First-principles data

Formula	Case	Theory	Shortest bond from adsorbate Si to surface Ru [Å]
SiH<sub>4</sub> on an otherwise clean Ru(10-10) surface	coverage 1.09 per nm², reacted: split into SiH (on Ru) and 3 × H (on Ru), 3 Si-H bonds opened	RPBE	2.44